dissociation of adsorbed CHNC(CH3)NC into adsorbed CNC(CH3)NC and H on Ru(10-15) by optB88-vdW//rev-vdW-DF2 (remark: not checked against measurements) => reaction energy (each species adsorbed separately) -0.44 eV